Computed values

HSE06 run on β-gallia, Co at the Ga position (Co_Ga), Wyckoff position 4i, 6-fold coordinated by O, average bond length 2.00 Å (remark: this method missed its lab check on levels) finished: zero phonon line (electron capture at charge +1) = 3.26 eV, relaxation energy (electron capture at charge +1) = 0.71 eV, mean phonon energy (electron capture at charge +1) = 81 meV, lower bound on the Huang Rhys factor (electron capture at charge +1) = 8.7, classical barrier to nonradiative capture (electron capture at charge +1) = 2.30 eV, emission peak if radiative (electron capture at charge +1) = 2.55 eV